r2SCAN predicts that Mg2CdZnO4 in P-4m2 (+1% uniaxial strain along [001], other dimensions held) (remark: without LO-TO splitting) has a top zone-centre optical mode of 625 cm⁻¹.

PBEsol gives rhombohedral LaPtAl4Ge2 in R-3m (remark: without LO-TO splitting) a top zone-centre optical mode of 316 cm⁻¹.